compound  case  method  remark  mean d(M–N_4c) at the P⁺ surface [Å]  mean Bader charge of 4-coordinate nitrogen at the positively polarised face [e]  d_avg(NH2–cation) for 2-fold coordination at the positive polar surface [Å]  ⟨q_Bader⟩ for NH2 coordinated by 2 cations on the positive polar face [e]  mean d(M–O_3c) at the P⁺ surface [Å]  mean Bader charge of 3-coordinate oxygen at the positively polarised face [e]
freestanding GaN thin film with (0001) orientation and 6 cation layers derived from the wurtzite structure (P63mc)  2×2 cell, with 2 × (OH⁻ added on the positive face and H⁺ added on the negative face) per 35 Å² cell  r2SCAN+rVV10  not checked against measurements  1.99  -1.58  2.10  -0.55  2.02  -1.27